Simulation summary

* AuAg2Zn (I-4m2): TM DOS near E_F (about ±0.2 eV) 0.277 states/eV per atom, Fermi-surface average of v_F 12.79 10⁵ m/s